Calculated properties

Crystal, Symmetry, Case, Theory, Result
zincblende zinc sulfide, "F-43m, no. 216", Cu_i, r2SCAN meta-GGA, Bader charge on Cu for defect charge state q = +1 0.49 e; Bader charge on Cu for defect charge state q = -1 0.45 e
ordered Mg0.5Zn0.5O, "Pmc21, no. 26", "Cu_Zn, ordered alloy", r2SCAN meta-GGA, Bader charge on Cu for defect charge state q = +1 1.32 e; Bader charge on Cu for defect charge state q = 0 1.13 e; Bader charge on Cu for defect charge state q = -1 0.63 e